Simulation summary

| compound | symmetry | system | measured | theory | electron affinity [eV] |
|---|---|---|---|---|---|
| rhombohedral Al5P2As3(11-20) surface | R3m, rhombohedral | 8.0 Å film | - | r²SCAN+rVV10 | 4.23 |
| w-indium(III) nitride(10-10) surface | - | 12.2 Å film | InN (P63mc): electron affinity 5.8 eV (approximate) | HSE06 | 4.65 |